Simulation summary

Q: What does r2SCAN meta-GGA give for an O atom (bonded to 1 In and 2 Ga; 3.73 Å from the defect) at interstitial H (charge -1; as a hydroxyl; nearest metals Ga at 2.4 Å, Zn at 2.5 Å, Ga at 2.8 Å, In at 2.8 Å and Zn at 3.0 Å) in a-In–Ga–Zn–O with cation ratio In:Ga:Zn = 1:4:1 (remark: such values missed their lab check; a learned potential made the glass; metals trap two of the electrons, and in HSE06 such forms are almost never as stable as charge +1)?
A: The ¹⁷O quadrupolar coupling constant C_Q is 5.24 MHz and the EFG asymmetry parameter η is 0.23.

Q: What does LAK on r2SCAN geometries give for an O atom (bonded to 1 In and 2 Ga at 1.84 to 2.17 Å) in amorphous InGaO_x (In/Ga = 1/5) (quenched structure 5, no defects) (remark: such values missed their lab check; a learned potential made the glass)?
A: The ¹⁷O quadrupolar coupling constant C_Q is 4.38 MHz.

Task: estimate the HSE06 on r2SCAN geometries result for an O atom (bonded to 2 Ga and 1 Zn; 3.32 Å from the defect) at interstitial H (charge +1; as a hydroxyl; nearest metals Ga at 2.4 Å, Ga at 2.5 Å, Zn at 2.8 Å, Zn at 2.8 Å and Ga at 3.0 Å) in amorphous GaZnO_x (Ga/Zn = 1/1) (remark: such values missed their lab check; a learned potential made the glass).
Answer: ¹⁷O quadrupolar coupling constant C_Q 5.96 MHz

Q: What does LAK on r2SCAN geometries give for an O atom (bonded to 3 In; 2.80 Å from the defect) at an O vacancy holding one H (charge -1; as H on metal; the missing O was bonded to 4 In; nearest metals In at 2.0 Å, In at 2.4 Å, Zn at 2.6 Å, In at 2.8 Å and In at 2.8 Å) in a-In–Ga–Zn–O with cation ratio In:Ga:Zn = 10:1:1 (remark: such values missed their lab check; a learned potential made the glass; it may ionize in a larger cell; metals trap two of the electrons, and in HSE06 such forms are almost never as stable as charge +1; includes a lasting rearrangement of the glass)?
A: The ¹⁷O quadrupolar coupling constant C_Q is 3.37 MHz.

Q: What does LAK on r2SCAN geometries give for an O atom (bonded to 2 In and 1 Ga at 1.89 to 2.13 Å) in amorphous InGaO_x (In/Ga = 1/2) (quenched structure 7, no defects) (remark: such values missed their lab check; a learned potential made the glass)?
A: The ¹⁷O quadrupolar coupling constant C_Q is 5.23 MHz.

Task: estimate the HSE06 on r2SCAN geometries result for an O atom (bonded to 3 Ga; 3.28 Å from the defect) at interstitial H (charge -1; as a hydroxyl; nearest metals Ga at 2.4 Å, Ga at 2.4 Å, In at 2.8 Å, Ga at 2.9 Å and Ga at 3.0 Å) in a-In–Ga–Zn–O with cation ratio In:Ga:Zn = 1:2:1 (remark: such values missed their lab check; a learned potential made the glass; it may ionize in a larger cell; metals trap two of the electrons, and in HSE06 such forms are almost never as stable as charge +1; includes a lasting rearrangement of the glass).
Answer: ¹⁷O quadrupolar coupling constant C_Q 5.67 MHz

Task: estimate the HSE06 on r2SCAN geometries result for an O atom (bonded to 1 In, 1 Ga and 1 Zn; 3.36 Å from the defect) at interstitial H (charge -1; as H on metal; nearest metals In at 1.8 Å, In at 1.9 Å, Zn at 2.7 Å, Zn at 3.0 Å and In at 3.2 Å) in a-In–Ga–Zn–O with cation ratio In:Ga:Zn = 2:1:1 (remark: such values missed their lab check; a learned potential made the glass; usually not the lowest form at this charge).
Answer: ¹⁷O quadrupolar coupling constant C_Q 4.36 MHz

Q: What does r2SCAN meta-GGA give for an O atom (bonded to 3 In; 3.07 Å from the defect) at interstitial H (charge +1; as a hydroxyl; nearest metals In at 2.5 Å, In at 2.5 Å, In at 2.6 Å, In at 2.9 Å and Ga at 3.0 Å) in amorphous InGaO_x (In/Ga = 2/1) (remark: such values missed their lab check; a learned potential made the glass)?
A: The ¹⁷O quadrupolar coupling constant C_Q is 2.71 MHz and the EFG asymmetry parameter η is 0.70.

Task: estimate the LAK on r2SCAN geometries result for an O atom (bonded to 1 In and 2 Zn; 3.08 Å from the defect) at an O vacancy holding one H (charge +1; as H on metal; the missing O was bonded to 1 In and 3 Zn; nearest metals In at 1.8 Å, Zn at 2.1 Å, Zn at 2.3 Å, Zn at 3.1 Å and Zn at 3.3 Å) in amorphous InZnO_x (In/Zn = 1/1) (remark: such values missed their lab check; a learned potential made the glass; includes a lasting rearrangement of the glass).
Answer: ¹⁷O quadrupolar coupling constant C_Q 2.57 MHz

Q: What does HSE06 on r2SCAN geometries give for an O atom (bonded to 2 In and 1 Ga; 2.57 Å from the defect) at an O vacancy with one H 2.4 Å away (charge -1; as H on metal; the missing O was bonded to 1 In, 1 Ga and 2 Zn; the metals nearest to the vacant site are In at 1.7 Å, In at 1.9 Å, Ga at 2.5 Å, In at 2.5 Å and In at 3.4 Å) in amorphous In-Ga-Zn oxide (In:Ga:Zn = 3:2:1) (remark: such values missed their lab check; a learned potential made the glass; it may ionize in a larger cell; metals trap two of the electrons, and in HSE06 such forms are almost never as stable as charge +1)?
A: The ¹⁷O quadrupolar coupling constant C_Q is 5.51 MHz.

Task: estimate the r2SCAN with semicore states result for an O atom (bonded to 2 In and 1 Ga at 1.84 to 2.20 Å) in a-In–Ga–Zn–O with cation ratio In:Ga:Zn = 2:3:1 (quenched structure 5, no defects) (remark: such values missed their lab check; a learned potential made the glass).
Answer: ¹⁷O quadrupolar coupling constant C_Q 5.16 MHz

Q: What does HSE06 on r2SCAN geometries give for an O atom (bonded to 2 In and 1 Ga; 3.55 Å from the defect) at an O vacancy (charge 0; the missing O was bonded to 3 In and 1 Ga; nearest metals In at 1.7 Å, In at 2.0 Å, In at 2.4 Å, Ga at 2.4 Å and Ga at 3.4 Å) in amorphous In-Ga oxide (In:Ga = 1:1) (remark: such values missed their lab check; a learned potential made the glass)?
A: The ¹⁷O quadrupolar coupling constant C_Q is 6.23 MHz.

Task: estimate the r2SCAN meta-GGA result for an O atom (bonded to 1 In, 1 Ga and 1 Zn; 2.64 Å from the defect) at an O vacancy (charge 0; the missing O was bonded to 1 In and 2 Ga; nearest metals In at 1.5 Å, Ga at 1.6 Å, Ga at 2.4 Å, Zn at 2.7 Å and In at 3.4 Å) in a-In–Ga–Zn–O with cation ratio In:Ga:Zn = 3:1:1 (remark: such values missed their lab check; a learned potential made the glass; the sign means little, as η is near 1).
Answer: ¹⁷O quadrupolar coupling constant C_Q -3.66 MHz and EFG asymmetry parameter η 0.96

Q: What does HSE06 on r2SCAN geometries give for an O atom (bonded to 1 In and 3 Zn; 3.47 Å from the defect) at an O vacancy (charge 0; the missing O was bonded to 4 Zn; nearest metals Zn at 1.6 Å, Zn at 1.8 Å, Zn at 1.9 Å, Zn at 2.1 Å and Zn at 3.5 Å) in amorphous InZnO_x (In/Zn = 1/3) (remark: such values missed their lab check; a learned potential made the glass)?
A: The ¹⁷O quadrupolar coupling constant C_Q is -1.75 MHz.

Task: estimate the r2SCAN meta-GGA result for an O atom (bonded to 1 In and 3 Zn; 3.05 Å from the defect) at an O vacancy holding one H (charge +1; as H on metal; the missing O was bonded to 1 In and 2 Zn; nearest metals Zn at 1.7 Å, Zn at 1.7 Å, Zn at 2.8 Å, In at 3.0 Å and In at 3.3 Å) in a-In–Ga–Zn–O with cation ratio In:Ga:Zn = 1:1:4 (remark: such values missed their lab check; a learned potential made the glass; includes a lasting rearrangement of the glass).
Answer: ¹⁷O quadrupolar coupling constant C_Q 1.12 MHz and EFG asymmetry parameter η 0.54

Task: estimate the r2SCAN meta-GGA result for an O atom (bonded to 1 Ga and 3 Zn; 3.94 Å from the defect) at interstitial H (charge +1; as a hydroxyl; nearest metals Zn at 2.5 Å, Ga at 2.5 Å, Zn at 2.6 Å, Zn at 2.9 Å and Zn at 3.1 Å) in amorphous GaZnO_x (Ga/Zn = 1/2) (remark: such values missed their lab check; a learned potential made the glass).
Answer: ¹⁷O quadrupolar coupling constant C_Q 2.46 MHz and EFG asymmetry parameter η 0.78

Q: What does HSE06 on r2SCAN geometries give for an O atom (bonded to 2 In and 2 Zn; 3.04 Å from the defect) at an O vacancy (charge +2; the missing O was bonded to 1 Ga and 3 Zn; nearest metals Zn at 2.2 Å, Ga at 2.2 Å, Zn at 2.2 Å, Zn at 2.6 Å and Ga at 3.2 Å) in a-In–Ga–Zn–O with cation ratio In:Ga:Zn = 2:1:3 (remark: such values missed their lab check; a learned potential made the glass; includes a lasting rearrangement of the glass)?
A: The ¹⁷O quadrupolar coupling constant C_Q is 2.88 MHz.

Task: estimate the HSE06 on r2SCAN geometries result for an O atom (bonded to 4 In; 3.43 Å from the defect) at interstitial H (charge +1; as a hydroxyl; nearest metals In at 2.4 Å, In at 2.6 Å, Zn at 2.8 Å, In at 2.8 Å and In at 2.8 Å) in amorphous InZnO_x (In/Zn = 5/1) (remark: such values missed their lab check; a learned potential made the glass).
Answer: ¹⁷O quadrupolar coupling constant C_Q 3.68 MHz

Task: estimate the LAK on r2SCAN geometries result for an O atom (bonded to 3 In at 2.04 to 2.15 Å) in amorphous InZnO_x (In/Zn = 2/1) (quenched structure 3, no defects) (remark: such values missed their lab check; a learned potential made the glass).
Answer: ¹⁷O quadrupolar coupling constant C_Q 2.47 MHz

Task: estimate the r2SCAN meta-GGA result for an O atom (bonded to 1 In and 3 Zn; 2.68 Å from the defect) at an O vacancy with one H 2.5 Å away (charge -1; as H on metal; the missing O was bonded to 1 In and 3 Zn; the metals nearest to the vacant site are In at 1.6 Å, Zn at 1.8 Å, Zn at 1.8 Å, Zn at 2.1 Å and In at 3.4 Å) in amorphous InZnO_x (In/Zn = 1/2) (remark: such values missed their lab check; a learned potential made the glass; it may ionize in a larger cell; metals trap two of the electrons, and in HSE06 such forms are almost never as stable as charge +1).
Answer: ¹⁷O quadrupolar coupling constant C_Q -3.30 MHz and EFG asymmetry parameter η 0.71

Q: What does r2SCAN meta-GGA give for an O atom (bonded to 2 In and 1 Ga; 3.90 Å from the defect) at an O vacancy holding one H (charge +1; as H on metal; the missing O was bonded to 1 Ga and 2 Zn; nearest metals Ga at 1.9 Å, Zn at 1.9 Å, Zn at 2.5 Å, Ga at 3.3 Å and Zn at 3.4 Å) in amorphous In-Ga-Zn oxide (In:Ga:Zn = 1:1:2) (remark: such values missed their lab check; a learned potential made the glass)?
A: The ¹⁷O quadrupolar coupling constant C_Q is 5.12 MHz and the EFG asymmetry parameter η is 0.58.

Q: What does LAK on r2SCAN geometries give for an O atom (bonded to 3 In and 1 Ga; 3.12 Å from the defect) at interstitial H (charge +1; as a hydroxyl; nearest metals In at 2.5 Å, In at 2.7 Å, In at 2.9 Å, In at 3.0 Å and In at 3.1 Å) in amorphous In-Ga oxide (In:Ga = 3:1) (remark: such values missed their lab check; a learned potential made the glass)?
A: The ¹⁷O quadrupolar coupling constant C_Q is 1.64 MHz.

Task: estimate the LAK on r2SCAN geometries result for an O atom (bonded to 2 In and 2 Zn; 2.85 Å from the defect) at an O vacancy holding two H (charge 0; as two H on metals; the missing O was bonded to 1 In and 2 Zn; nearest metals Zn at 1.9 Å, In at 2.1 Å, Zn at 2.1 Å, Zn at 2.8 Å and Zn at 3.0 Å) in amorphous In-Ga-Zn oxide (In:Ga:Zn = 5:1:6) (remark: such values missed their lab check; a learned potential made the glass; includes a lasting rearrangement of the glass).
Answer: ¹⁷O quadrupolar coupling constant C_Q 2.13 MHz

Task: estimate the r2SCAN meta-GGA result for an O atom (bonded to 2 Ga and 2 Zn; 3.31 Å from the defect) at an O vacancy holding two H (charge +2; as one H on metal and a hydroxyl; the missing O was bonded to 2 In and 1 Zn; nearest metals In at 1.8 Å, Zn at 2.5 Å, Zn at 2.7 Å, In at 2.8 Å and Zn at 3.2 Å) in a-In–Ga–Zn–O with cation ratio In:Ga:Zn = 2:1:2 (remark: such values missed their lab check; a learned potential made the glass; the structure isn't a minimum in HSE06; includes a lasting rearrangement of the glass).
Answer: ¹⁷O quadrupolar coupling constant C_Q 1.81 MHz and EFG asymmetry parameter η 0.31